crystal, space group, theory, result
Cs2ZrW3O12, "C2, No. 5", r2SCAN with spin–orbit coupling, valence spin splitting 2 meV; conduction spin splitting 190 meV
RbBe2B2O4(BO3), "Pmn21, No. 31", r2SCAN with spin–orbit coupling, valence spin splitting 1 meV; conduction spin splitting 0.00 meV
C18H12F2O6, P21/c, r2SCAN with spin–orbit coupling, valence spin splitting 0.00 meV; valence spin splitting coefficient α 0.00 eV Å; conduction spin splitting 0.00 meV; conduction spin splitting coefficient α 0.00 eV Å
Rb4MgH6, P4/mnc, r2SCAN with spin–orbit coupling, valence spin splitting 0.00 meV; valence spin splitting coefficient α 0.00 eV Å; conduction spin splitting 0.00 meV; conduction spin splitting coefficient α 0.00 eV Å
TlGaCl4, Pnma, r2SCAN with spin–orbit coupling, valence spin splitting 0.00 meV; valence spin splitting coefficient α 0.00 eV Å; conduction spin splitting 0.00 meV; conduction spin splitting coefficient α 0.00 eV Å
SrGa2P2, "P63/mmc, No. 194", r2SCAN with spin–orbit coupling, valence spin splitting 0.00 meV; valence spin splitting coefficient α 0.00 eV Å; conduction spin splitting 0.00 meV; conduction spin splitting coefficient α 0.00 eV Å
BaS, "Pm-3m, No. 221", r2SCAN with spin–orbit coupling, valence spin splitting 0.00 meV; valence spin splitting coefficient α 0.00 eV Å; conduction spin splitting 0.00 meV; conduction spin splitting coefficient α 0.00 eV Å
BaPtF, "R-3m, No. 166", r2SCAN with spin–orbit coupling, valence spin splitting 0.00 meV; valence spin splitting coefficient α 0.00 eV Å; conduction spin splitting 0.00 meV; conduction spin splitting coefficient α 0.00 eV Å
PbSe2, C2/m, r2SCAN with spin–orbit coupling, valence spin splitting 0.00 meV; valence spin splitting coefficient α 0.00 eV Å; conduction spin splitting 0.00 meV; conduction spin splitting coefficient α 0.00 eV Å
C2H10As2N2O4, "C2/c, No. 15", r2SCAN with spin–orbit coupling, valence spin splitting 0.00 meV; valence spin splitting coefficient α 0.00 eV Å; conduction spin splitting 0.00 meV; conduction spin splitting coefficient α 0.00 eV Å
PbCN2, "Pnma, No. 62", r2SCAN with spin–orbit coupling, valence spin splitting 0.00 meV; valence spin splitting coefficient α 0.00 eV Å; conduction spin splitting 0.00 meV; conduction spin splitting coefficient α 0.00 eV Å
monoclinic SiAs, "C2/m, No. 12", r2SCAN with spin–orbit coupling, valence spin splitting 0.00 meV; valence spin splitting coefficient α 0.00 eV Å; conduction spin splitting 0.00 meV; conduction spin splitting coefficient α 0.00 eV Å
CaSn2S4, "Pnma, No. 62", r2SCAN with spin–orbit coupling, valence spin splitting 0.00 meV; valence spin splitting coefficient α 0.00 eV Å; conduction spin splitting 0.00 meV; conduction spin splitting coefficient α 0.00 eV Å
RuSbTe, "P21, No. 4", r2SCAN with spin–orbit coupling, valence spin splitting 6 meV; valence spin splitting coefficient α 0.18 eV Å; conduction spin splitting 0.00 meV; conduction spin splitting coefficient α 0.06 eV Å
Ba6RhP2I3, "C2/m, No. 12", r2SCAN with spin–orbit coupling, valence spin splitting 0.00 meV; valence spin splitting coefficient α 0.00 eV Å; conduction spin splitting 0.00 meV; conduction spin splitting coefficient α 0.00 eV Å
Tl2Ni3PdSe6, "P-3m1, No. 164", r2SCAN with spin–orbit coupling, valence spin splitting 0.00 meV; valence spin splitting coefficient α 0.00 eV Å; conduction spin splitting 0.00 meV; conduction spin splitting coefficient α 0.00 eV Å
W2O3(PO4)2, "P21/m, No. 11", r2SCAN with spin–orbit coupling, valence spin splitting 0.00 meV; valence spin splitting coefficient α 0.00 eV Å; conduction spin splitting 0.00 meV; conduction spin splitting coefficient α 0.00 eV Å
KH2F3, "C2/c, No. 15", r2SCAN with spin–orbit coupling, valence spin splitting 0.00 meV; valence spin splitting coefficient α 0.00 eV Å; conduction spin splitting 0.00 meV; conduction spin splitting coefficient α 0.00 eV Å
Cd2ClF3, "Cmcm, No. 63", r2SCAN with spin–orbit coupling, valence spin splitting 0.00 meV; valence spin splitting coefficient α 0.00 eV Å; conduction spin splitting 0.00 meV; conduction spin splitting coefficient α 0.00 eV Å
NbF5, "Pnma, No. 62", r2SCAN with spin–orbit coupling, valence spin splitting 0.00 meV; valence spin splitting coefficient α 0.00 eV Å; conduction spin splitting 0.00 meV; conduction spin splitting coefficient α 0.00 eV Å
Na6O(PO4)I, "F-43m, No. 216", r2SCAN with spin–orbit coupling, valence spin splitting 21 meV; conduction spin splitting 0.00 meV
CoSbTe, "P213, No. 198", r2SCAN with spin–orbit coupling, valence spin splitting 11 meV; conduction spin splitting 4 meV
Rb3MgBr5, "I4/mcm, No. 140", r2SCAN with spin–orbit coupling, valence spin splitting 0.00 meV; valence spin splitting coefficient α 0.00 eV Å; conduction spin splitting 0.00 meV; conduction spin splitting coefficient α 0.00 eV Å
C16H22O10Pb2, "P-1, No. 2", r2SCAN with spin–orbit coupling, valence spin splitting 0.00 meV; valence spin splitting coefficient α 0.00 eV Å; conduction spin splitting 0.00 meV; conduction spin splitting coefficient α 0.00 eV Å